When the reactant complex of the gas-phase ligand exchange SiH3N(CH3)2 + AlI3 → SiH3I + Al(N(CH3)2)I2 (singlet) is calculated with PW6B95-D3(BJ)//ωB97X-D3(BJ) (remark: not checked against measurements), the enthalpy at 298 K relative to the separated reactants is -143.7 kJ/mol.
When wurtzite Al0.67Sc0.33N:Be (6.25% of cation sites) with compensating N vacancies (2.08% of N sites) (σ = 0, single SQS configuration, Al29Sc16Be3N47) is calculated with r²SCAN+rVV10, the effective coordination number of N is 3.7 and the mean bond length of N is 1.924 Å.
We ran r²SCAN on r²SCAN+rVV10 geometries on a Si atom (in a molecule with no bond to the surface; bonded to 3 O and C) of intact adsorbed (3-aminopropyl)triethoxysilane on amorphous SiO2 with 4.1 Si-CH3 groups/nm² (surface coverage 0.69 nm⁻²) (remark: one small patch, and a learned potential made the glass) and found that its Bader charge of Si (ground state) is 3.09 e, its Bader charge of Si (with the core hole, counting its charge) is 2.91 e and its adsorbate's gain of Bader electrons with the core hole (which overstates the charge transfer) is 0.06.
When the reaction AlH(N(CH3)2)2* → Al(N(CH3)2)2* + H* on Al-terminated Al3Ti(110) is calculated with RPBE//rev-vdW-DF2 (remark: this method puts whole depositions too far uphill), the reaction energy (each species adsorbed separately) is 0.13 eV.
When the isolated neutral B–Ge diatomic system (lowest electronic state found, classical scattering, repulsive part of the potential, vs. center-of-mass energy) is calculated with scalar-relativistic CCSD(T) (remark: not checked against measurements), the momentum-transfer cross section (at 100 eV) is 2.07 Å², the momentum-transfer cross section (at 300 eV) is 1.11 Å², the momentum-transfer cross section (at 1000 eV) is 0.502 Å² and the momentum-transfer cross section (at 3000 eV) is 0.199 Å².
We ran DD-PBE0 on the interstitial O2 molecule in InGaZnO4 (amorphous, 3 K/ps cooling) (site next to a void, relaxing at q = 0 to triplet O2 with no O–metal bonds) (remark: a learned potential made the glass; not checked against measurements, and a related check on crystals missed; one site in one model) and found that its effective correlation energy U is 0.32 eV.
When the gas-phase dissociation CF2=CH⁻ → C2HF⁻ + F (parent molecule: 2,2-difluorovinyl radical) is calculated with ωB97M-V//ωB97X-D3(BJ) (remark: not checked against measurements), the dissociation energy at 0 K is 4.95 eV.
When a single Ru adatom on Ta(110) with 0.25 ML In substituted into the top layer is calculated with RPBE (remark: the same calculation in r2SCAN+rVV10 missed its lab check on metal adatoms; the added element's arrangement is assumed), the adsorption energy from the free atom (negative if bound) is -5.980 eV.
We ran rev-vdW-DF2 on the elementary step AlClI3* + * → AlClI2* + I* on Al3Ta(110) with Al termination and found that its Al-I distance in the transition state (breaking bond) is 3.74 Å, its magnitude of the transition state's imaginary frequency (rigid slab) is 12 cm-1, its net Bader charge on the adsorbate in the transition state is -1.52 e and its zero-point correction to the forward barrier is 0.00 eV.
When Al-doped polar orthorhombic HfO2 (Pca2₁) with Al on 6.25% of cation sites and charge-compensating vacancies on 1.56% of O sites (-2% biaxially strained (001) film, disorder represented by a single Hf30Al2O63 SQS, concerted polarization flip via Pbcm as the oxygens pass between cations from one side of their plane to the other) is calculated with r2SCAN (remark: not checked against measurements), the switching barrier is 146.9 meV per formula unit, the energy of the reversed state relative to the start, with the dopants left in place is 14.8 meV per formula unit and the spontaneous polarization (half the charge switched along c) is 71.5 μC/cm².
When the gas-phase reaction [Ag(OEt)]2 → 2 Ag(OEt) is calculated with a collision-limit estimate on ωB97M(2)//PBE0-D3(BJ) (remark: not checked against measurements), the log10 of an upper bound on the high-pressure rate constant in s⁻¹ (200 °C) is -1.1, the log10 of an upper bound on the high-pressure rate constant in s⁻¹ (300 °C) is 2.5 and the log10 of an upper bound on the high-pressure rate constant in s⁻¹ (400 °C) is 5.1.
We ran PBE0-D3(BJ) on the gas-phase reaction [Y(NHMe)3]2 → 2 Y(NHMe)3 (remark: not checked against measurements) and found that its dissociation enthalpy at 298 K is 245.2 kJ/mol and its reaction entropy at 298 K and 1 bar is 182 J/(mol K).
When an isolated pair of neutral Ga and Hf atoms (lowest electronic state found, relative to the separate atoms) is calculated with scalar-relativistic Hartree-Fock (remark: not checked against measurements), the interaction energy (0.35 Å apart) is 7834.6 eV, the interaction energy (0.4 Å apart) is 5277.0 eV, the interaction energy (0.45 Å apart) is 3688.4 eV, the interaction energy (0.5 Å apart) is 2648.0 eV, the interaction energy (0.6 Å apart) is 1418.8 eV and the interaction energy (0.7 Å apart) is 773.3 eV.
When the reaction Co(EtCp)2* → Co(cyclo[C(CHCH3)CHCHCHCH])(EtCp)* + H* on Co(0001) is calculated with r²SCAN+rVV10//rev-vdW-DF2 (remark: this method puts whole depositions too far uphill; its magnetic state may differ from rev-vdW-DF2's), the reaction energy (each species adsorbed separately) is -1.07 eV.
When the aqueous equilibrium [GeCl3(OH)] + H2O ⇌ [GeCl3(OH)2]⁻ + H⁺ is calculated with ωB97M-V/SMD//B3LYP-D4 with 12 explicit outer waters plus a DLPNO-CCSD(T) correction found without them (remark: the same calculation in ωB97M-V/SMD missed its lab check; the method's mean absolute error on like measurements is 1.9 log units; a structure keeps a stray imaginary mode), the pKa at 25 °C is -0.1.
When the gas-phase reaction Rh(iPr-amd)(CO)2 + H2 → RhH(CO)2 + HiPr-amd (iPr-amd: N,N'-diisopropylacetamidinato) is calculated with transition-state theory on CCSD(T)//PBE0-D3(BJ) (remark: not checked against measurements; the saddle lies below the separated products; oxidative addition wasn't searched), the log10 of the rate per molecule in s⁻¹ under 100 Pa of the co-reactant (200 °C) is -6.4, the log10 of the rate per molecule in s⁻¹ under 100 Pa of the co-reactant (300 °C) is -4.6 and the log10 of the rate per molecule in s⁻¹ under 100 Pa of the co-reactant (400 °C) is -3.4.
We ran transition-state theory on ωB97M-V//r²SCAN+rVV10 on the etch step CH3Cl(g) → CH3 (on 1 O) + Cl (on 1 Hf) (CH3Cl breaking its C-Cl bond) on bare amorphous HfO2 surface (surface unit cell of 1.19 nm²) (remark: not checked against measurements; one patch of a glass that a learned potential made) and found that its log10 of the rate of crossing the barrier in s⁻¹ (from the gas at 1 Torr, per free site, 250 °C) is -3.3, its log10 of the rate of crossing the barrier in s⁻¹ (from the gas at 1 Torr, per free site, 600 °C) is -1.2, its log10 of the rate constant of crossing the barrier in s⁻¹ (from the adsorbed state, 25 °C) is -13.0, its log10 of the rate constant of crossing the barrier in s⁻¹ (from the adsorbed state, 250 °C) is -2.1 and its log10 of the rate constant of crossing the barrier in s⁻¹ (from the adsorbed state, 600 °C) is 3.7.
When a C atom (bonded to 3 H, and to Ni of the surface) of intact adsorbed InMe3 on clean (010) face of orthorhombic NiSi (Pnma, shortest axis b) (surface coverage 0.89 nm⁻²) is calculated with r²SCAN ΔSCF on r²SCAN+rVV10 geometries (remark: not checked against measurements; the thin slab distorts; the surface is metastable, as it has a lower form; partly dissociated, with a bond stretched by over 18%; at best metastable, as a reacted form is lower), the core-level C 1s binding-energy shift (relative to C bonded to 3 H and In in gaseous InMe3, after adding the adsorbate-free surface's work function) is -1.58 eV, the initial-state part of the C 1s shift (relative to C bonded to 3 H and In in gaseous InMe3, after adding the adsorbate-free surface's work function) is 0.92 eV and the final-state (screening) part of the C 1s shift (relative to C bonded to 3 H and In in gaseous InMe3, after adding the adsorbate-free surface's work function) is -2.50 eV.
We ran r²SCAN+rVV10 on wurtzite AlN with Si on 2.08% of the cation sites and C on 2.08% of the anion sites (σ = 0, single SQS configuration, Al47SiCN47) and found that its volume per cation site is 20.75 Å³, its c/a ratio is 1.602 and its mean internal parameter u is 0.3817.
When the reaction SiH2Cl2(g) → SiH2Cl* + Cl* (dissociative adsorption; the two halves go to the two atoms of one dimer) at whichever two nearby dimer atoms give the lowest path (bare Si and bare Si) on bare Si(001)-(2×1) surface, biaxial strain −1.5% (surface cell area 2.29 nm²) is calculated with RPBE//r²SCAN+rVV10 (remark: not checked against measurements), the adsorption energy before reaction (negative if bound) is 0.11 eV and the reaction energy (from the separated reactants to the product) is -1.48 eV.
We ran r²SCAN ΔSCF on an In atom (with a share of the trapped electrons; neighbours O at 2.16, 2.19 and 2.21 Å; nearest metal Zn at 2.64 Å; 3.49 Å from the defect) at interstitial H (charge -1; as a hydroxyl; nearest metals Zn at 2.4 Å, Zn at 2.5 Å, Zn at 2.5 Å, Ga at 2.7 Å and In at 2.8 Å) in amorphous mixed oxide of indium, gallium and zinc in the atomic proportions 5:1:6 (remark: not checked against measurements; a learned potential made the glass; it may ionize in a larger cell; metals trap two of the electrons, and in HSE06 such forms are almost never as stable as charge +1; includes a lasting rearrangement of the glass; without the cell's charged background, about 0.2 eV higher per unit of positive charge) and found that its core-level In 3d binding-energy shift (relative to its element's mean in the defect-free film) is -0.45 eV.
When hydrogen interstitial (H_i) in a-In-Ga-Zn-O with In:Ga:Zn = 1:3:2 (charge state +1, hydroxyl group, bonds O–Ga 2.01 Å, O–Zn 2.14 Å, O–In 2.33 Å, nearest H···O contact 2.14 Å) is calculated with r2SCAN (remark: a learned potential made the glass; this method's wavenumbers just missed their lab check), the harmonic O-H stretch wavenumber is 3417 cm-1, the O-H bond length is 0.985 Å and the Bader charge of H is 0.62 e.
When the electron-induced loss of a singly charged hydrogen cation from gas-phase CH2(SiCl3)2 leaving neutral SiCl3CHSiCl3 and 2 free electrons (parent molecule: bis(trichlorosilyl)methane) is calculated with r²SCAN-D4//ωB97X-D3(BJ) (remark: not checked against measurements), the thermochemical threshold energy at 0 K is 17.66 eV.
We ran HSE06 on r²SCAN geometries on ruthenium interstitial in hydrogenated silicon nitride glass (SiN:H), 20 at.% hydrogen (Fermi level at the middle of the band gap) (remark: not checked against measurements; the glass is a bond-switching model) and found that its most stable charge state is 0.00 e.